At the r2SCAN meta-GGA level, a substitutional lithium impurity at the palladium site (site 2 of 2) in tetragonal Pd3Co (I4/mmm) (1 in 24) shows a density of states N(E) averaged over approximately EF ± 0.4 eV of 0.875 states/eV per atom, a spin polarisation in the vicinity of the Fermi level of -48.29 %, a cell spin magnetic moment of 23.19 Bohr magnetons and a largest on-site spin moment of 2.353 Bohr magnetons.